First-principles data

PBE predicts that Mn₇O₁₂ in P-1, No. 2 has a maximum on-site magnetic moment of 3.53 μB, a magnetization of 0.00 T, a modulus of the electron spin polarization P(EF) of 0.0 % and an energy change from FM to the most stable non-FM ordering of -98 meV per magnetic atom.

r2SCAN+U predicts that Cs₂FeO₅P in Ama2, No. 40 has a crystallographic density Dx of 4.14 g/cm^3 and a formation energy ΔEcp relative to the most competing phases of 52 meV/atom.

r2SCAN+U predicts that Fe₉O₁₀ in P-1, No. 2 has a crystallographic density Dx of 5.47 g/cm^3 and a formation energy ΔEcp relative to the most competing phases of 44 meV/atom.

r2SCAN+rVV10 predicts that RbTaO3 in R3m has a crystallographic density Dx of 7.97 g/cm^3 and an E_coh of 6.44 eV atom⁻¹.

PBE predicts that AlCo₃Fe₄ in R-3m, No. 166 has a maximum on-site magnetic moment of 2.69 μB, a magnetization of 1.75 T, a modulus of the electron spin polarization P(EF) of 14 % and an energy change from FM to the most stable non-FM ordering of 144 meV per magnetic atom.

r2SCAN gives Th₂AsP₂ in P4/nmm, No. 129 a net spin moment of 0.00 Bohr magnetons per atom.

r2SCAN+rVV10 gives LiCuS in P4/nmm a ΔEf of -0.83 eV atom⁻¹.

r2SCAN+U predicts that Cs2MnFeCl6 in C2/m has a maximum on-site magnetic moment of 4.47 μB, a magnetization of 0.21 T and an energy change from FM to the most stable non-FM ordering of -21 meV per magnetic atom.